Relaxed structures from a DFT study of Rh(CH2CHCH2)(CO)2 adsorbed on Si-terminated MnP-type RhSi(011) (axes b < a < c) precovered with 3.8 CH2CHCH2 per nm²

They can include metastable forms and reference structures, such as a clean host or a free molecule. Learned potentials proposed many of the starting structures, and made any amorphous part.

A slab (C23H35O2Rh49Si48), relaxed in rev-vdW-DF2 with the first 48 atoms held:
157
Lattice="13.2151 0 0 -5.5688 11.9845 0 0 0 27.5" pbc="T T F"
Si 12.645 1.027 6
Si 5.431 1.414 6
Si 7.949 4.023 6
Si 0.735 4.41 6
Si 3.253 7.019 6
Si 9.255 7.406 6
Si -1.443 10.016 6
Si 4.559 10.403 6
Rh 10.353 0.718 6.726
Rh 1.421 2.201 6.726
Rh 5.657 3.714 6.726
Rh 9.94 5.197 6.726
Rh 0.961 6.71 6.726
Rh 5.244 8.194 6.726
Rh -3.735 9.707 6.726
Rh 0.548 11.19 6.726
Rh 3.475 0.243 6.992
Rh 7.711 1.756 6.992
Rh -1.221 3.239 6.992
Rh 3.015 4.752 6.992
Rh 7.298 6.235 6.992
Rh -1.681 7.748 6.992
Rh 2.602 9.231 6.992
Rh 6.838 10.744 6.992
Si 3.701 2.543 7.718
Si 9.702 2.93 7.718
Si -0.995 5.539 7.718
Si 5.006 5.926 7.718
Si 7.524 8.535 7.718
Si 0.31 8.922 7.718
Si 2.828 11.531 7.718
Si -4.386 11.918 7.718
Si 0.161 2.173 8.795
Si 6.162 2.559 8.795
Si 8.68 5.169 8.795
Si 1.466 5.556 8.795
Si 3.984 8.165 8.795
Si -3.23 8.552 8.795
Si -0.712 11.161 8.795
Si 5.289 11.548 8.795
Rh 6.848 0.35 9.521
Rh 11.084 1.863 9.521
Rh 2.152 3.346 9.521
Rh 6.388 4.859 9.521
Rh -2.544 6.343 9.521
Rh 1.692 7.856 9.521
Rh 5.975 9.339 9.521
Rh -3.004 10.852 9.521
Rh 4.236 1.389 9.699
Rh 8.437 2.941 9.709
Rh -0.452 4.395 9.729
Rh 3.738 5.929 9.712
Rh 8.067 7.394 9.709
Rh -0.947 8.944 9.748
Rh 7.561 11.908 9.717
Rh 3.385 10.422 9.775
Si 9.11 0.736 10.457
Si 1.945 1.082 10.463
Si 4.419 3.714 10.464
Si 10.469 4.095 10.465
Si -0.298 6.724 10.496
Si 5.773 7.066 10.466
Si 8.236 9.709 10.504
Si 1.058 10.064 10.534
Si 11.694 0.773 11.621
Si 5.652 0.345 11.677
Si 0.997 3.408 11.739
Si 6.945 3.784 11.711
Si 9.518 6.434 11.719
Si 2.259 6.791 11.703
Si 4.795 9.338 11.724
Si -2.438 9.795 11.725
Rh 3.285 0.172 12.178
Rh 7.726 1.542 12.183
Rh -1.373 3.155 12.201
Rh 3.048 4.566 12.195
Rh 7.162 6.145 12.153
Rh 2.442 9.144 12.212
Rh -1.654 7.569 12.261
Rh 6.822 10.56 12.261
Rh 0.676 1.141 12.42
Rh 5.005 2.544 12.375
Rh 9.205 4.153 12.405
Rh 0.303 5.583 12.418
Rh 4.523 7.079 12.421
Rh 8.824 8.6 12.447
Rh -0.222 10.084 12.614
Rh 4.144 11.468 12.565
Si 9.894 1.988 13.019
Si 2.755 2.314 13.288
Si 5.26 4.87 13.262
Si -1.98 5.317 13.294
Si 0.624 7.876 13.336
Si 6.546 8.207 13.306
Si -4.2 10.952 13.282
Si 1.876 11.303 13.282
Rh 11.456 0.786 14.374
H 4.797 0.12 14.459
C 4.637 11.191 14.553
H -2.056 10.064 14.711
C -0.234 11.187 14.727
C -0.981 10.024 14.847
H 7.774 4.246 15.033
H 2.122 5.665 15.045
H -0.095 4.03 15.084
C 5.606 4.613 15.133
C -2.384 5.629 15.149
C 1.207 11.37 15.072
H 1.325 2.16 15.189
C 2.347 2.583 15.153
H -2.586 6.718 15.2
C 1.052 7.59 15.198
C 6.378 8.115 15.219
C -4.205 11.073 15.211
H 2.223 3.667 15.3
H 9.848 5.164 15.359
H -0.612 9.175 15.413
C 6.842 3.847 15.455
H 5.701 5.627 15.543
C 2.167 6.657 15.508
H 5.566 7.417 15.463
H 8.574 8.188 15.477
O 4.28 10.548 15.477
H -3.524 11.877 15.513
H 6.976 0.349 15.559
C 10.689 1.939 15.618
H 4.722 4.139 15.586
H 0.123 7.183 15.64
H 6.001 9.086 15.564
H 1.261 8.56 15.672
H -3.84 10.132 15.652
H 1.631 10.547 15.664
C 7.634 11.304 15.712
H 7.002 10.422 15.756
C 7.661 7.733 15.885
H 3.595 1.015 16.129
C -0.345 4.453 16.061
C 6.889 2.758 16.231
C -1.412 5.239 16.217
C 3.172 2.017 16.261
C 3.175 6.953 16.338
C 12.737 0.443 16.355
H 0.171 1.301 16.538
H 7.836 2.275 16.468
O 10.183 2.53 16.475
H 3.935 6.215 16.594
H 5.983 2.342 16.674
H 3.26 7.939 16.804
H 0.307 4.2 16.9
C 7.788 6.871 16.899
H 11.889 0.335 17.033
H -1.634 5.626 17.221
H 6.926 6.37 17.346
H 8.765 6.635 17.325
C 3.404 2.65 17.417
H 3.019 3.656 17.606
H 3.993 2.19 18.213

A slab (C23H35O2Rh49Si48), relaxed in rev-vdW-DF2 with the first 48 atoms held:
157
Lattice="13.2151 0 0 -5.5688 11.9845 0 0 0 27.5" pbc="T T F"
Si 12.645 1.027 6
Si 5.431 1.414 6
Si 7.949 4.023 6
Si 0.735 4.41 6
Si 3.253 7.019 6
Si 9.255 7.406 6
Si -1.443 10.016 6
Si 4.559 10.403 6
Rh 10.353 0.718 6.726
Rh 1.421 2.201 6.726
Rh 5.657 3.714 6.726
Rh 9.94 5.197 6.726
Rh 0.961 6.71 6.726
Rh 5.244 8.194 6.726
Rh -3.735 9.707 6.726
Rh 0.548 11.19 6.726
Rh 3.475 0.243 6.992
Rh 7.711 1.756 6.992
Rh -1.221 3.239 6.992
Rh 3.015 4.752 6.992
Rh 7.298 6.235 6.992
Rh -1.681 7.748 6.992
Rh 2.602 9.231 6.992
Rh 6.838 10.744 6.992
Si 3.701 2.543 7.718
Si 9.702 2.93 7.718
Si -0.995 5.539 7.718
Si 5.006 5.926 7.718
Si 7.524 8.535 7.718
Si 0.31 8.922 7.718
Si 2.828 11.531 7.718
Si -4.386 11.918 7.718
Si 0.161 2.173 8.795
Si 6.162 2.559 8.795
Si 8.68 5.169 8.795
Si 1.466 5.556 8.795
Si 3.984 8.165 8.795
Si -3.23 8.552 8.795
Si -0.712 11.161 8.795
Si 5.289 11.548 8.795
Rh 6.848 0.35 9.521
Rh 11.084 1.863 9.521
Rh 2.152 3.346 9.521
Rh 6.388 4.859 9.521
Rh -2.544 6.343 9.521
Rh 1.692 7.856 9.521
Rh 5.975 9.339 9.521
Rh -3.004 10.852 9.521
Rh 4.234 1.39 9.7
Rh 8.439 2.937 9.711
Rh -0.452 4.393 9.729
Rh 3.747 5.937 9.743
Rh 8.057 7.389 9.714
Rh -0.944 8.945 9.74
Rh 7.565 11.911 9.716
Rh 3.379 10.416 9.761
Si 9.115 0.73 10.45
Si 1.933 1.089 10.477
Si 4.405 3.72 10.478
Si 10.473 4.09 10.461
Si -0.292 6.721 10.472
Si 5.747 7.072 10.52
Si 8.237 9.709 10.485
Si 1.055 10.071 10.532
Si 11.714 0.773 11.6
Si 5.659 0.345 11.677
Si 6.963 3.78 11.69
Si 9.505 6.418 11.703
Si 2.287 6.776 11.68
Si 4.789 9.305 11.711
Si -2.429 9.801 11.72
Si 1.014 3.397 11.754
Rh 3.287 0.17 12.167
Rh 7.746 1.531 12.189
Rh -1.368 3.146 12.205
Rh 7.157 6.153 12.169
Rh -1.663 7.562 12.226
Rh 2.43 9.151 12.21
Rh 6.82 10.548 12.245
Rh 3.058 4.535 12.258
Rh 5.035 2.548 12.366
Rh 9.209 4.143 12.404
Rh 0.312 5.572 12.396
Rh 8.84 8.596 12.416
Rh 0.691 1.143 12.477
Rh 4.514 7.077 12.587
Rh -0.221 10.093 12.633
Rh 4.167 11.46 12.554
Si 9.91 1.982 13.027
Si 2.781 2.287 13.322
Si 5.331 4.843 13.302
Si -1.971 5.313 13.265
Si 0.564 7.868 13.259
Si 6.61 8.223 13.349
Si -4.215 10.934 13.294
Si 1.895 11.313 13.296
Rh 11.528 0.743 14.333
C 4.848 11.022 14.436
H 4.809 0.107 14.488
H -2.058 10.035 14.725
C -0.228 11.166 14.73
C -0.979 10.003 14.84
H 7.76 3.654 14.997
H 3.346 5.783 15.015
C 3.628 6.832 14.952
C 2.64 7.769 15.03
H 4.343 2.374 15.088
H -0.027 4.117 15.109
C -2.392 5.642 15.109
C 1.213 7.428 15.051
H 2.924 8.821 15.111
C 1.215 11.335 15.089
C 3.247 2.223 15.203
C 5.814 4.688 15.171
H 9.756 5.376 15.227
H 1.031 6.363 15.249
H -2.37 6.747 15.209
H 4.651 7.097 15.192
H 8.928 7.784 15.229
C -4.24 10.998 15.232
H 0.763 1.741 15.272
C 6.809 8.391 15.273
O 4.559 10.321 15.344
H 6.249 5.678 15.391
H -0.601 9.149 15.393
H 6.947 9.475 15.374
H 6.978 0.297 15.611
H 3.131 1.196 15.584
C 6.813 3.654 15.553
H -4.195 9.982 15.645
H -3.322 11.515 15.551
C 10.512 1.575 15.662
H 1.615 10.491 15.67
C 0.015 1.131 15.774
H 4.912 4.578 15.792
C 7.999 7.669 15.803
H 0.68 8.015 15.813
C -5.423 11.733 15.783
H 2.551 4.221 15.858
H 5.911 8.154 15.859
C -0.46 4.343 16.091
C 2.736 3.199 16.206
C -1.592 5.037 16.213
H 7.135 11.173 16.456
H -0.498 1.622 16.601
O 9.934 2.011 16.564
C 6.642 2.779 16.553
H 7.431 2.084 16.841
C 8.011 6.905 16.901
H 0.067 3.957 16.962
H 5.719 2.759 17.14
H -1.989 5.204 17.225
H 8.917 6.404 17.242
C 2.507 2.91 17.492
H 7.108 6.748 17.498
H 2.664 1.903 17.888
H 2.158 3.67 18.194

A slab (C23H35O2Rh49Si48), relaxed in rev-vdW-DF2 with the first 48 atoms held:
157
Lattice="13.2151 0 0 -5.5688 11.9845 0 0 0 27.5" pbc="T T F"
Si 12.645 1.027 6
Si 5.431 1.414 6
Si 7.949 4.023 6
Si 0.735 4.41 6
Si 3.253 7.019 6
Si 9.255 7.406 6
Si -1.443 10.016 6
Si 4.559 10.403 6
Rh 10.353 0.718 6.726
Rh 1.421 2.201 6.726
Rh 5.657 3.714 6.726
Rh 9.94 5.197 6.726
Rh 0.961 6.71 6.726
Rh 5.244 8.194 6.726
Rh -3.735 9.707 6.726
Rh 0.548 11.19 6.726
Rh 3.475 0.243 6.992
Rh 7.711 1.756 6.992
Rh -1.221 3.239 6.992
Rh 3.015 4.752 6.992
Rh 7.298 6.235 6.992
Rh -1.681 7.748 6.992
Rh 2.602 9.231 6.992
Rh 6.838 10.744 6.992
Si 3.701 2.543 7.718
Si 9.702 2.93 7.718
Si -0.995 5.539 7.718
Si 5.006 5.926 7.718
Si 7.524 8.535 7.718
Si 0.31 8.922 7.718
Si 2.828 11.531 7.718
Si -4.386 11.918 7.718
Si 0.161 2.173 8.795
Si 6.162 2.559 8.795
Si 8.68 5.169 8.795
Si 1.466 5.556 8.795
Si 3.984 8.165 8.795
Si -3.23 8.552 8.795
Si -0.712 11.161 8.795
Si 5.289 11.548 8.795
Rh 6.848 0.35 9.521
Rh 11.084 1.863 9.521
Rh 2.152 3.346 9.521
Rh 6.388 4.859 9.521
Rh -2.544 6.343 9.521
Rh 1.692 7.856 9.521
Rh 5.975 9.339 9.521
Rh -3.004 10.852 9.521
Rh 4.246 1.415 9.744
Rh 8.436 2.919 9.736
Rh -0.452 4.388 9.714
Rh 3.755 5.937 9.746
Rh 8.055 7.39 9.722
Rh -0.948 8.935 9.734
Rh 7.567 11.905 9.715
Rh 3.376 10.415 9.757
Si 9.114 0.717 10.475
Si 1.938 1.084 10.481
Si 4.407 3.723 10.487
Si 10.486 4.085 10.45
Si -0.285 6.715 10.459
Si 5.75 7.079 10.527
Si 8.235 9.709 10.487
Si 1.047 10.06 10.518
Si 11.727 0.752 11.596
Si 6.954 3.799 11.606
Si 5.641 0.291 11.659
Si 9.505 6.411 11.702
Si 2.28 6.753 11.656
Si 4.783 9.313 11.706
Si -2.434 9.776 11.714
Si 1.023 3.368 11.758
Rh 3.282 0.136 12.18
Rh -1.352 3.14 12.21
Rh 7.151 6.145 12.192
Rh -1.656 7.54 12.211
Rh 2.429 9.123 12.173
Rh 6.812 10.542 12.247
Rh 7.675 1.563 12.321
Rh 3.068 4.519 12.25
Rh 5.067 2.48 12.437
Rh 9.214 4.124 12.378
Rh 0.309 5.542 12.369
Rh 8.826 8.581 12.414
Rh 0.69 1.12 12.474
Rh 4.488 7.09 12.589
Rh -0.223 10.043 12.635
Rh 4.123 11.445 12.557
Si 9.975 1.935 12.942
Si 5.28 4.899 13.204
Si 0.624 7.823 13.242
Si 2.776 2.267 13.345
Si -1.964 5.303 13.265
Si 6.588 8.238 13.347
Si -4.218 10.913 13.302
Si 1.873 11.227 13.308
Rh 11.402 0.709 14.403
C 7.447 2.409 14.361
C 6.036 2.751 14.452
H 8.106 3.275 14.534
C 4.707 11.019 14.487
H -0.857 11.885 14.562
H -2.052 9.761 14.749
C -0.271 10.977 14.749
H 5.427 1.919 14.827
H 2.435 5.534 14.828
C -0.969 9.779 14.85
C 5.667 4.135 14.916
C 2.516 6.617 14.947
H 7.755 1.565 14.982
H -2.435 6.909 15.025
C 3.764 7.172 14.995
C 1.267 7.375 15.042
C -2.426 5.803 15.072
C 1.177 11.176 15.102
H 9.724 5.518 15.182
H 4.618 6.529 15.208
H 3.867 8.235 15.21
C -4.247 10.926 15.245
C 2.83 2.242 15.287
C 6.731 8.348 15.273
H 0.501 1.682 15.45
H 8.792 7.591 15.375
H -0.539 8.931 15.379
H 6.984 9.404 15.415
O 4.395 10.333 15.397
H -0.919 3.526 15.523
H 4.742 4.135 15.51
H 6.469 4.647 15.468
H 0.479 6.779 15.532
H 2.321 1.307 15.557
H 3.868 2.103 15.625
H 1.28 3.783 15.609
H 1.427 8.317 15.585
H -4.174 9.891 15.606
H 1.609 10.302 15.61
H -3.33 11.441 15.577
H 6.907 0.071 15.742
C 10.395 1.541 15.732
C 7.798 7.475 15.821
H 5.782 8.181 15.791
C 7.765 11.582 15.849
C -0.147 0.954 15.925
C 2.212 3.383 16.023
C -1.659 5.354 16.271
C -0.981 4.21 16.374
H 7.142 10.945 16.486
O 9.792 1.935 16.638
H 12.525 1.315 16.799
C 7.633 6.57 16.795
C 2.703 3.943 17.133
H -1.706 6.019 17.145
H 8.462 5.958 17.158
H -0.484 3.915 17.299
H 6.661 6.421 17.274
H 3.629 3.59 17.596
H 2.197 4.78 17.619

A slab (C23H35O2Rh49Si48), relaxed in rev-vdW-DF2 with the first 48 atoms held:
157
Lattice="13.2151 0 0 -5.5688 11.9845 0 0 0 27.5" pbc="T T F"
Si 12.645 1.027 6
Si 5.431 1.414 6
Si 7.949 4.023 6
Si 0.735 4.41 6
Si 3.253 7.019 6
Si 9.255 7.406 6
Si -1.443 10.016 6
Si 4.559 10.403 6
Rh 10.353 0.718 6.726
Rh 1.421 2.201 6.726
Rh 5.657 3.714 6.726
Rh 9.94 5.197 6.726
Rh 0.961 6.71 6.726
Rh 5.244 8.194 6.726
Rh -3.735 9.707 6.726
Rh 0.548 11.19 6.726
Rh 3.475 0.243 6.992
Rh 7.711 1.756 6.992
Rh -1.221 3.239 6.992
Rh 3.015 4.752 6.992
Rh 7.298 6.235 6.992
Rh -1.681 7.748 6.992
Rh 2.602 9.231 6.992
Rh 6.838 10.744 6.992
Si 3.701 2.543 7.718
Si 9.702 2.93 7.718
Si -0.995 5.539 7.718
Si 5.006 5.926 7.718
Si 7.524 8.535 7.718
Si 0.31 8.922 7.718
Si 2.828 11.531 7.718
Si -4.386 11.918 7.718
Si 0.161 2.173 8.795
Si 6.162 2.559 8.795
Si 8.68 5.169 8.795
Si 1.466 5.556 8.795
Si 3.984 8.165 8.795
Si -3.23 8.552 8.795
Si -0.712 11.161 8.795
Si 5.289 11.548 8.795
Rh 6.848 0.35 9.521
Rh 11.084 1.863 9.521
Rh 2.152 3.346 9.521
Rh 6.388 4.859 9.521
Rh -2.544 6.343 9.521
Rh 1.692 7.856 9.521
Rh 5.975 9.339 9.521
Rh -3.004 10.852 9.521
Rh 4.217 1.39 9.711
Rh 8.45 2.953 9.735
Rh 3.741 5.916 9.717
Rh 8.053 7.386 9.705
Rh -0.462 4.394 9.788
Rh -0.94 8.955 9.758
Rh 7.583 11.933 9.755
Rh 3.366 10.401 9.862
Si -0.285 6.721 10.434
Si 9.128 0.725 10.489
Si 1.942 1.081 10.485
Si 4.412 3.718 10.476
Si 10.48 4.059 10.478
Si 5.761 7.073 10.467
Si 8.252 9.693 10.487
Si 1.058 10.084 10.54
Si 5.568 0.385 11.612
Si 0.937 3.412 11.572
Si 2.33 6.784 11.623
Si 11.588 0.721 11.655
Si 6.9 3.794 11.7
Si 9.444 6.395 11.683
Si 4.794 9.374 11.672
Si -2.49 9.775 11.702
Rh 7.653 1.568 12.111
Rh 3.23 0.142 12.193
Rh 2.997 4.554 12.21
Rh 7.127 6.128 12.15
Rh -1.724 7.529 12.201
Rh 6.824 10.52 12.185
Rh 4.976 2.56 12.397
Rh -1.379 3.023 12.388
Rh 9.153 4.086 12.412
Rh 4.536 7.113 12.443
Rh 0.628 1.136 12.481
Rh 0.288 5.601 12.532
Rh 8.82 8.576 12.47
Rh 2.465 9.121 12.465
Rh -0.247 10.126 12.572
Rh 4.046 11.559 12.656
Si 0.476 7.937 12.886
Si -2.029 5.303 13.224
Si 9.748 1.935 13.281
Si 5.179 4.883 13.287
Si 6.597 8.174 13.339
Si 1.694 11.494 13.264
Si 2.858 2.158 13.449
Si -4.287 10.889 13.371
Rh 0.937 3.496 14.056
C -0.672 2.268 14.191
H 5.152 9.67 14.281
C 0.959 5.474 14.466
C 3.091 9.149 14.547
C 4.19 10.108 14.515
H -1.77 11.527 14.606
C 9.402 4.19 14.707
H -2.026 9.684 14.745
C -1.339 10.527 14.666
H 8.451 4.715 14.848
H 3.427 8.127 14.767
C 4.295 11.445 14.913
C 9.416 2.721 15.02
C 10.611 5.01 15.02
C -0.01 10.385 14.975
C 0.948 11.531 15.05
H 5.977 0.504 15.129
O 12.12 1.591 15.083
H 6.48 5.632 15.132
H 5.294 11.835 15.105
H 0.87 0.323 15.219
C 5.618 4.941 15.162
H 9.266 8.319 15.176
H 2.256 9.411 15.197
C 3.205 2.036 15.343
H 8.424 2.365 15.331
H 6.588 2.972 15.259
C 6.476 8.189 15.298
H 0.338 9.402 15.306
C -4.601 11.21 15.281
O 1.22 6.213 15.36
H 7.579 10.846 15.406
H 3.493 11.953 15.448
H 10.366 5.957 15.508
H 4.261 2.097 15.624
H -1.829 4.471 15.584
H 5.48 7.798 15.56
H 6.477 9.246 15.613
H 2.769 1.114 15.746
H 4.822 5.474 15.715
H 10.168 2.454 15.776
C 2.412 3.234 15.764
H 2.943 4.188 15.803
C 6.05 3.706 15.874
H 1.645 11.446 15.894
C 8.848 7.682 15.964
C 7.533 7.481 16.085
C 1.127 3.159 16.29
H 0.686 2.193 16.535
C -3.811 10.892 16.505
H -2.757 11.185 16.523
H 9.551 7.254 16.679
H 0.684 4.032 16.773
H 7.181 6.832 16.896
C 5.857 3.448 17.171
H 6.226 2.529 17.631
C -4.316 10.348 17.617
H 7.854 10.034 17.681
H 5.31 4.14 17.817
H -3.697 10.189 18.501

A slab (C23H35O2Rh49Si48), relaxed in rev-vdW-DF2 with the first 48 atoms held:
157
Lattice="13.2151 0 0 -5.5688 11.9845 0 0 0 27.5" pbc="T T F"
Si 12.645 1.027 6
Si 5.431 1.414 6
Si 7.949 4.023 6
Si 0.735 4.41 6
Si 3.253 7.019 6
Si 9.255 7.406 6
Si -1.443 10.016 6
Si 4.559 10.403 6
Rh 10.353 0.718 6.726
Rh 1.421 2.201 6.726
Rh 5.657 3.714 6.726
Rh 9.94 5.197 6.726
Rh 0.961 6.71 6.726
Rh 5.244 8.194 6.726
Rh -3.735 9.707 6.726
Rh 0.548 11.19 6.726
Rh 3.475 0.243 6.992
Rh 7.711 1.756 6.992
Rh -1.221 3.239 6.992
Rh 3.015 4.752 6.992
Rh 7.298 6.235 6.992
Rh -1.681 7.748 6.992
Rh 2.602 9.231 6.992
Rh 6.838 10.744 6.992
Si 3.701 2.543 7.718
Si 9.702 2.93 7.718
Si -0.995 5.539 7.718
Si 5.006 5.926 7.718
Si 7.524 8.535 7.718
Si 0.31 8.922 7.718
Si 2.828 11.531 7.718
Si -4.386 11.918 7.718
Si 0.161 2.173 8.795
Si 6.162 2.559 8.795
Si 8.68 5.169 8.795
Si 1.466 5.556 8.795
Si 3.984 8.165 8.795
Si -3.23 8.552 8.795
Si -0.712 11.161 8.795
Si 5.289 11.548 8.795
Rh 6.848 0.35 9.521
Rh 11.084 1.863 9.521
Rh 2.152 3.346 9.521
Rh 6.388 4.859 9.521
Rh -2.544 6.343 9.521
Rh 1.692 7.856 9.521
Rh 5.975 9.339 9.521
Rh -3.004 10.852 9.521
Rh 4.238 1.393 9.707
Rh 8.439 2.936 9.71
Rh -0.451 4.392 9.722
Rh 3.748 5.935 9.743
Rh 8.06 7.392 9.708
Rh -0.947 8.944 9.739
Rh 7.564 11.91 9.718
Rh 3.38 10.418 9.761
Si 9.116 0.726 10.456
Si 1.947 1.082 10.471
Si 4.408 3.716 10.489
Si 10.472 4.091 10.458
Si -0.296 6.723 10.471
Si 5.748 7.077 10.509
Si 8.235 9.71 10.492
Si 1.048 10.074 10.527
Si 11.704 0.762 11.617
Si 5.654 0.35 11.682
Si 1.023 3.4 11.735
Si 6.965 3.775 11.683
Si 9.522 6.422 11.711
Si 2.285 6.792 11.675
Si 4.795 9.317 11.729
Si -2.432 9.81 11.729
Rh 7.169 6.145 12.141
Rh 3.289 0.179 12.193
Rh 7.742 1.535 12.185
Rh -1.359 3.147 12.189
Rh -1.652 7.566 12.236
Rh 2.433 9.16 12.193
Rh 3.071 4.562 12.26
Rh 6.822 10.543 12.257
Rh 0.68 1.136 12.433
Rh 5.031 2.551 12.398
Rh 9.217 4.146 12.405
Rh 0.316 5.574 12.385
Rh 8.845 8.597 12.417
Rh 4.513 7.079 12.567
Rh -0.224 10.096 12.627
Rh 4.155 11.46 12.582
Si 9.916 1.979 13.01
Si 2.78 2.331 13.293
Si 5.347 4.85 13.288
Si -1.952 5.306 13.268
Si 0.592 7.88 13.254
Si 6.614 8.187 13.328
Si -4.227 10.951 13.314
Si 1.879 11.313 13.298
Rh 11.49 0.77 14.381
H 4.744 0.078 14.53
C 4.736 11.116 14.527
H -2.041 9.961 14.765
C -0.253 11.153 14.758
H 7.916 3.886 14.911
H 2.311 5.67 14.912
C -0.959 9.964 14.871
H 1.292 2.65 15.05
H 0.292 4.532 14.989
C 2.429 6.754 15.014
C 3.685 7.279 14.994
C 5.882 4.7 15.138
C -2.296 5.572 15.141
C 1.207 7.551 15.081
C 1.192 11.367 15.086
C 2.354 2.36 15.163
H 4.528 6.614 15.151
H 8.966 7.78 15.158
C 6.795 8.21 15.246
H 3.836 8.345 15.165
H 9.881 5.242 15.321
H -2.33 6.675 15.261
C -4.288 10.958 15.262
C 6.965 3.725 15.439
H 6.258 5.703 15.393
H -0.542 9.117 15.409
H 6.79 9.285 15.443
H 2.361 1.306 15.467
H 1.408 8.531 15.535
O 4.43 10.444 15.451
H 6.937 0.352 15.569
C 10.596 1.889 15.569
H 0.405 7.026 15.622
H -4.147 9.924 15.608
H -3.435 11.54 15.638
H 1.629 10.559 15.69
H 5.002 4.488 15.76
C 8.06 7.603 15.755
H 5.93 7.811 15.789
C 7.635 11.463 15.818
C -0.151 4.543 15.992
H 2.972 4.261 16.098
H 6.933 10.697 16.148
H 0.355 1.58 16.21
C 2.972 3.176 16.233
C -1.392 4.996 16.182
C -0.336 0.745 16.261
C 6.874 2.733 16.332
O 10.084 2.489 16.418
H 7.73 2.1 16.561
H 0.46 4.174 16.818
H 5.947 2.544 16.877
C 8.155 6.868 16.869
H 12.124 0.815 17.045
H -1.804 4.966 17.2
H 9.107 6.455 17.206
C 3.451 2.678 17.38
H 7.279 6.65 17.486
H 3.454 1.601 17.577
H 3.86 3.324 18.158

A slab (C23H35O2Rh49Si48), relaxed in rev-vdW-DF2 with the first 48 atoms held:
157
Lattice="13.2151 0 0 -5.5688 11.9845 0 0 0 27.5" pbc="T T F"
Si 12.645 1.027 6
Si 5.431 1.414 6
Si 7.949 4.023 6
Si 0.735 4.41 6
Si 3.253 7.019 6
Si 9.255 7.406 6
Si -1.443 10.016 6
Si 4.559 10.403 6
Rh 10.353 0.718 6.726
Rh 1.421 2.201 6.726
Rh 5.657 3.714 6.726
Rh 9.94 5.197 6.726
Rh 0.961 6.71 6.726
Rh 5.244 8.194 6.726
Rh -3.735 9.707 6.726
Rh 0.548 11.19 6.726
Rh 3.475 0.243 6.992
Rh 7.711 1.756 6.992
Rh -1.221 3.239 6.992
Rh 3.015 4.752 6.992
Rh 7.298 6.235 6.992
Rh -1.681 7.748 6.992
Rh 2.602 9.231 6.992
Rh 6.838 10.744 6.992
Si 3.701 2.543 7.718
Si 9.702 2.93 7.718
Si -0.995 5.539 7.718
Si 5.006 5.926 7.718
Si 7.524 8.535 7.718
Si 0.31 8.922 7.718
Si 2.828 11.531 7.718
Si -4.386 11.918 7.718
Si 0.161 2.173 8.795
Si 6.162 2.559 8.795
Si 8.68 5.169 8.795
Si 1.466 5.556 8.795
Si 3.984 8.165 8.795
Si -3.23 8.552 8.795
Si -0.712 11.161 8.795
Si 5.289 11.548 8.795
Rh 6.848 0.35 9.521
Rh 11.084 1.863 9.521
Rh 2.152 3.346 9.521
Rh 6.388 4.859 9.521
Rh -2.544 6.343 9.521
Rh 1.692 7.856 9.521
Rh 5.975 9.339 9.521
Rh -3.004 10.852 9.521
Rh 4.237 1.402 9.721
Rh 8.452 2.969 9.742
Rh 3.754 5.937 9.747
Rh 8.067 7.389 9.696
Rh -0.95 8.927 9.727
Rh 3.379 10.405 9.744
Rh 7.564 11.926 9.716
Rh -0.453 4.417 9.773
Si 5.783 7.066 10.434
Si 9.091 0.755 10.458
Si 1.947 1.079 10.481
Si 4.466 3.67 10.545
Si -0.273 6.708 10.529
Si 8.256 9.713 10.452
Si 1.059 10.082 10.468
Si 10.456 4.077 10.551
Si 5.641 0.473 11.714
Si 11.636 0.814 11.693
Si 0.911 3.402 11.704
Si 6.916 3.772 11.7
Si 9.482 6.368 11.659
Si 2.189 6.745 11.657
Si 4.775 9.356 11.672
Si -2.443 9.816 11.725
Rh 7.097 6.153 12.141
Rh 3.303 0.188 12.209
Rh 7.726 1.543 12.213
Rh 3.01 4.513 12.166
Rh -1.665 7.583 12.223
Rh 2.409 9.126 12.157
Rh 6.843 10.544 12.171
Rh -1.427 3.163 12.288
Rh 0.666 1.124 12.431
Rh 4.432 7.104 12.399
Rh 8.841 8.565 12.378
Rh -0.186 10.168 12.447
Rh 4.133 11.497 12.391
Rh 9.119 4.117 12.602
Rh 0.302 5.544 12.61
Rh 5.021 2.627 12.725
Si 6.582 8.295 13.167
Si 1.865 11.279 13.223
Si 9.916 1.906 13.262
Si 2.65 2.294 13.296
Si 5.182 5.005 13.264
Si -1.991 5.375 13.29
Si 0.5 8.017 13.259
Si -4.198 10.899 13.275
H 8.383 6.103 14.435
H 2.312 5.864 14.482
C 4.088 11.681 14.636
H 5.154 0.496 14.66
H 7.269 3.928 14.717
C 8.991 5.224 14.684
C 1.254 6.014 14.72
C 4.788 7.26 14.678
H 4.789 10.846 14.75
C 5.436 1.543 14.795
H 0.863 3.889 14.777
C 8.351 4.004 14.833
C 0.45 4.893 14.859
H 3.787 7.664 14.863
C 10.206 1.042 14.975
H 6.494 1.745 14.966
C 10.422 5.47 15.038
C 4.99 5.811 15.032
C 5.92 8.193 14.969
C 2.659 11.364 14.998
H 11.298 1.018 15.116
C 4.498 2.497 15.129
C 0.831 7.41 15.054
C 3.02 2.275 15.195
C -4.119 10.765 15.204
H 5.595 9.183 15.321
H 8.838 3.2 15.383
H -0.481 4.974 15.417
H 4.868 3.453 15.5
H 4.099 5.392 15.527
H -2.629 6.445 15.522
H 8.22 10.172 15.517
H 2.566 10.369 15.462
H -1.939 10.74 15.525
H 2.761 1.296 15.624
H -0.115 7.429 15.62
H 1.598 7.981 15.597
H -4.27 11.798 15.567
H 7.768 0.135 15.655
H 10.809 4.663 15.686
H 5.869 5.656 15.682
H 6.664 7.784 15.671
C -2.86 10.182 15.736
H 2.514 3.062 15.77
H 9.733 1.509 15.855
C -2.77 9.027 16.408
H -3.661 8.432 16.635
H -1.81 8.644 16.759
O -0.167 1.89 17.091
C -0.661 2.818 17.568
H 9.225 5.357 17.556
H 9.248 2.918 17.981
Rh -1.435 4.362 18.311
C 0.125 5.411 18.291
O 1.08 6.058 18.288
C 9.679 4.982 18.479
C 9.751 3.588 18.679
H -2.697 6.912 18.995
C 10.468 5.855 19.257
H 9.925 3.183 19.682
H -2.529 5.613 20.302
